Calculated properties

| crystal | system | method | remark | result |
|---|---|---|---|---|
| (001)-oriented polar orthorhombic Hf0.5Zr0.5O2 (space group Pca2_1) between short-circuited (110)-oriented tungsten electrodes | 8 cation planes thick, ordered alloy, bcc W strained to fit the film, abrupt single-domain model, polarization counted from cubic fluorite, polarized from bottom to top, with one O moved from the film's outermost layer into the electrode at the top interface, one per 79 Å², neutral cell, planes counted from the interface that the polarization points away from | r2SCAN+rVV10 | not checked against measurements | mean cation Bader charge in cation plane 7 2.66 e; mean cation Bader charge in cation plane 8 2.21 e |
| short-circuited TiB2(0001)/GaN(0001)/TiB2(0001) capacitor with a wurtzite film and Ti-terminated electrodes | 8 cation planes thick, AlB2-type TiB2 strained to fit the film, abrupt single-domain model, planes counted from the interface that the polarization points away from | r2SCAN+rVV10 | not checked against measurements; the electrode is strained by up to 5.2% | mean cation Bader charge in cation plane 7 1.26 e; mean cation Bader charge in cation plane 8 0.89 e |
| short-circuited SrMoO3/BaTiO3/SrMoO3 (001) capacitor with a tetragonal P4mm film and MoO2-terminated electrodes | 17 cation planes thick, ending in BaO, cubic perovskite SrMoO3 strained to fit the film, abrupt single-domain model, planes counted from the interface that the polarization points away from | r2SCAN+rVV10 | not checked against measurements | mean cation Bader charge in cation plane 7 1.56 e; mean cation Bader charge in cation plane 8 2.30 e; mean cation Bader charge in cation plane 9 1.56 e; mean cation Bader charge in cation plane 10 2.30 e; mean cation Bader charge in cation plane 11 1.56 e; mean cation Bader charge in cation plane 12 2.29 e |
| (001)-oriented polar orthorhombic Hf0.5Zr0.5O2 (space group Pca2_1) between short-circuited (111)-oriented molybdenum electrodes | 8 cation planes thick, ordered alloy, bcc Mo strained to fit the film, abrupt single-domain model, polarization counted from cubic fluorite, planes counted from the interface that the polarization points away from | r2SCAN+rVV10 | not checked against measurements; the electrode is strained by up to 6.3%; an electrode reconstructed | mean cation Bader charge in cation plane 7 2.67 e; mean cation Bader charge in cation plane 8 2.31 e |
| wurtzite-phase Al0.67Sc0.33N(0001) layer between two aluminum (111) contacts held at the same potential | 8 cation planes thick, ordered alloy with zigzag chains of the rarer cation, fcc Al strained to fit the film, abrupt single-domain model, with 1/3 F added for each outermost cation at its top interface, polarized away from the top interface, planes counted from the interface that the polarization points away from | r2SCAN+rVV10 | not checked against measurements; an electrode reconstructed | mean cation Bader charge in cation plane 7 2.23 e; mean cation Bader charge in cation plane 8 2.07 e |